crystal; case; functional; remark; quadrupole coupling C_Q of ¹⁷O [MHz]
underdense amorphous InGaZnO4 of density 5.53 g/cm³; O atom (bonded to 1 In, 1 Ga and 1 Zn at 1.85 to 2.09 Å), defect-free, quenched sample 2; HSE06 on r2SCAN geometries; "such values missed their lab check; a learned potential made the glass"; 4.44